DFT results

Compound, Symmetry, System, Functional, Remark, Result
nickel molybdenum oxide (Ni2Mo3O8), P63mc, "Al substitutional on Ni (4-fold site), 1 out of 4", HSE, "doubtful: the run may have ended in a false, metastable or unconverged electronic or spin state", net μ_spin per cell 5 μB
barium uranium cobalt oxide (Ba2UCoO6), Fm-3m, -, HSE, doubtful, DOS near EF (about ±0.4 eV) 0.362 states/eV per atom; spin polarisation near the Fermi level -100 %